Computed values

reaction Mo(acac)3* → Mo(CH3C(O)CC(CH3)O)(acac)2* + H* on Mo(110) precovered with 9.1 O per nm², 1.75 nm² cell, acac: acetylacetonate by rev-vdW-DF2 (remark: this method missed its lab check on clean surfaces' barriers; the barrier may be too high, as the path starts above the reactants' lowest state) => activation barrier relative to the adsorbed reactant 1.00 eV, transition-state level on the energy profile, with the gas-phase reactant as zero -3.54 eV, ΔEa,app (covered − clean), with gas-phase reference states 2.65 eV
reaction Rh(MeCp)(chd)* → Rh(cyclo[CH2CHCHCHCHCH])(MeCp)* + H* on Rh(211), chd: 1,3-cyclohexadiene by RPBE//rev-vdW-DF2 (remark: an adsorbate's ring lies on the surface, and has nearly left its metal; DFT didn't follow the whole path) => activation barrier relative to the adsorbed reactant 0.03 eV